Simulation summary

Within r2SCAN+rVV10, the reaction N2H4(g) + CH3* → N2H3* + CH4(g) (exchange with a surface group; the molecule's H atom bonds to the surface group's C atom, and the rest of the molecule stays on the surface) at a surface In atom on H-terminated InN(0001) apart from the reaction site (H on three top atoms in four, a neighbouring In bears H, 1.30 nm² cell) (remark: not checked against measurements) is found to have an adsorption energy before reaction (negative if bound) of -1.68 eV and a reaction energy (from the separated reactants to the adsorbed products, before desorption) of -0.76 eV. Within r2SCAN+rVV10, an O atom (in C3H7O2V; bonded to C and V; accepting an H bond from O) of the adsorbed product of the step O-H* + O-VO(OiPr)2* → (O)2VO(OiPr)* + iPrOH (earlier: VO(OiPr)3 binds at O-H and loses OiPr as iPrOH) on amorphous SiO<sub>2</sub> with 4.1 OH groups/nm² (coverage 0.69 per nm²) (remark: one small patch, and a learned potential made the glass; the surface is metastable, as it has a lower form; the product may have lower forms) is found to have a bond length O-C of 1.46 Å, a bond length O-V of 1.75 Å, a hydrogen-bond length from H to its acceptor (accepted from O) of 2.01 Å and a height above the adsorbate-free surface's top heavy atom of 1.1 Å. Within r2SCAN with semicore states, a Zn atom (bonded to 4 O at 1.94 to 2.02 Å) (the lower in coupling of 2 such) in amorphous Ga-Zn mixed oxide with a molar Ga-to-Zn ratio of 1:1 (defect-free, quenched sample 5) (remark: such values missed their lab check; a learned potential made the glass) is found to have a quadrupole coupling C_Q of ⁶⁷Zn of 17.7 MHz. Within HSE06 hybrid DFT, interstitial H near the interface of SiO2 on relaxed Si0.25Ge0.75(001) (8.6 Å into the Si0.25Ge0.75 from interface 1, bonded to 1 Ge + 1 Si at charge +1, bonded to 1 Si at charge -1) (remark: one site in one model; shallow levels aren't counted) is found to have a stable charge with the Fermi level at the VBM of Si0.25Ge0.75 of 1 e and a stable charge with the Fermi level at the CBM of Si0.25Ge0.75 of -1 e. C on Si's site next to Si on C's site in 4H-SiC (P63mc) (4H polytype, charge +1, spin 1/2, on the hexagonal site of C and the quasi-cubic site of Si, about Cs symmetry, nucleus: Si with 4 C at 1.88 to 1.90 Å, 4.84 Å from the atom with the most spin, mean of 2 alike) was studied in DD-PBE0 on HSE06 geometries (remark: rough, as it's sensitive to the k-mesh; the isotropic part lacks core polarization), where its isotropic ²⁹Si hyperfine coupling a equals 6.86 MHz and its axial ²⁹Si hyperfine coupling b (A∥ = a + 2b) equals -4.31 MHz. the conversion of adsorbed HCHO to adsorbed CH<sub>2</sub> plus adsorbed oxygen on Ru(0001) covered beforehand by 1.3 COD per nm² (1.59 nm² cell, cod: 1,5-cyclooctadiene) was studied in harmonic transition-state theory on r2SCAN+rVV10//rev-vdW-DF2 (remark: the same calculation in rev-vdW-DF2 missed its lab check on clean surfaces' barriers), where its log10 of the forward rate constant in s⁻¹ (200 °C) equals 3.8, its log10 of the forward rate constant in s⁻¹ (300 °C) equals 5.5, its log10 of the forward rate constant in s⁻¹ (400 °C) equals 6.7 and its log10 of the backward rate constant in s⁻¹ (300 °C, per site at unit coverages) equals -5.6. Within r2SCAN+rVV10, Nb cluster with 2 atoms on Al(111) (lowest form found, unreacted with the surface) (remark: this method missed its lab check) is found to have a binding energy per atom against isolated adatoms (positive if bound) of 1.05 eV, an energy to detach one atom as an isolated adatom of 2.09 eV, an energy per atom relative to the bulk metal of 2.06 eV and a binding energy per atom against free atoms (positive if bound) of 4.70 eV. A C atom (bonded to H, N and 2 C; C-N 1.47 Å, C-C 1.54 Å) of intact adsorbed SiH3(NiPr2) on monoclinic ZrO<sub>2</sub>(-111) hydroxylated to 4.5 bridged OH groups/nm² (coverage 0.75 per nm²) was studied in HSE06 ΔSCF on r2SCAN+rVV10 geometries (remark: not checked against measurements; a bond of the surface opens), where its core-level C 1s binding-energy shift (relative to C bonded to H, N and 2 C in gaseous SiH3(NiPr2), 1.47, 1.53 and 1.53 Å from its heavy neighbours) equals -1.35 eV.